formula	system	functional	remark	clamped static relative permittivity perpendicular to the c axis	low-frequency dielectric constant for E ∥ c, clamped cell
(Ca, Ti)-codoped w-AlN with Ca on 16.7% and Ti on 16.7% of cation sites	stress-free, one quasi-random Al32Ca8Ti8N48 cell	hybrid DFT (HSE06)	-	9.97	13.23
beryllium-doped wurtzite ZnO (8.33% of cation sites)	stress-free, one quasi-random Zn44Be4O48 cell	r²SCAN+rVV10	not checked against measurements	8.62	9.44
wurtzite AlN with Ca on 12.5% of the cation sites and Ge on 12.5% of the cation sites	stress-free, one quasi-random Al36Ca6Ge6N48 cell	DFT (r2SCAN)	-	8.88	9.91
indium-doped wurtzite AlN (33.3% of cation sites)	(0001) film at +2% biaxial strain, one quasi-random Al32In16N48 cell	DFT (r2SCAN)	not checked against measurements	9.61	10.96